Simulation summary

Ir(111) with adsorbed Zn(C2H5)F / rev-vdW-DF2 (remark: some starts fell apart, so it may be short-lived) / shortest bond from adsorbate Zn to surface Ir 2.68 Å / shortest bond from adsorbate F to surface Ir 2.10 Å / Zn-C bond length within the adsorbate 1.98 Å / C-H bond length within the adsorbate 1.10 Å / C-C bond length within the adsorbate 1.52 Å / Zn-F bond length within the adsorbate 2.03 Å